Computed values

[PBE0-D3(BJ)/SMD//B3LYP-D4] aqueous-phase reaction of F⁻ with SiH(SiH3)2-SiH3 (Si cluster model) that breaks the Si-Si bond, 4 additional explicit H₂O, etchant at 1 mol L⁻¹, associative reaction path (remark: this method missed its lab check): Gibbs energy of the product complex relative to the separated reactants (25 °C) = 8.6 kJ/mol
[ωB97M-V/SMD//B3LYP-D4] the aqueous cleavage of the Si-O bond of SiF3-OSi(CH3)3 (a cluster model of a silylated oxide or low-k film) by water, 3 further explicit waters, in pure water, associative path (remark: this method missed its lab check): Gibbs energy of the product complex relative to the separated reactants (25 °C) = 28.3 kJ/mol
[DLPNO-CCSD(T)/CBS//B3LYP-D4 plus ωB97M-V/SMD solvation] the aqueous cleavage of the Si-N bond of Si(NH2)2(OH)-NHSiH3 (a cluster model of silicon nitride) by HF, 1 further explicit water, etchant at 1 mol/L, associative path (remark: this method missed its lab check): Gibbs energy of the product complex relative to the separated reactants (25 °C) = -76.2 kJ/mol
[r2SCAN-D4/SMD//B3LYP-D4] OH⁻-induced Si-H bond rupture in the SiH2(CH3)-H cluster of hydrogen-rich SiC or SiCO in water, 3 additional explicit H₂O, etchant at 1 mol L⁻¹, associative reaction path (remark: this method missed its lab check): Gibbs energy of the product complex relative to the separated reactants (25 °C) = -76.0 kJ/mol